First-principles data

zinc gallium oxide (ZnGa2O4) (space group I-42d, no. 122) | HSE06 | calculated smallest valence-to-conduction band separation at the same k-point 3.79 eV
strontium tin sulfide (Sr4SnS5) (space group I4/m, no. 87) | r²SCAN+rVV10 | mh* along the heaviest direction 12.31 m_e | splitting between the top two valence bands at the VBM 1.79 eV | minimum CB to CB+1 separation ΔE_min around the CBM 0.62 eV | minimum VB1–VB2 splitting over states near the VBM 1.53 eV
Zr2TcOs (space group Fm-3m), wavelength: 633, thickness: 10 | r²SCAN, for the best-conducting or the mean polarisation | lowest plasmon energy for the most conductive or the average polarisation 12.55 eV
Bi2In2TeSe5 (space group R3m, no. 160) | HSE06+D3 | formation enthalpy -0.49 eV/atom
Ge2SeI2 (space group Cm) | r²SCAN+rVV10 | net spin moment 0.00 Bohr magnetons per atom
palladium mercury thallium selenide (Pd3HgTlSe2) (space group R-3m, no. 166) | PBEsol | αK_T (PBEsol, 300 K) 3.74 MPa/K
Hf-Nb-Ag compound Hf2Nb4Ag (space group I4/mmm, no. 139) | phonons alone in PBEsol, at 300 K | electron mean free path λ (300 K) 2.6 nm
silver magnesium indium chloride (AgMgInCl6) (space group P312, no. 149) | HSE06 | calculated band gap Eg 3.65 eV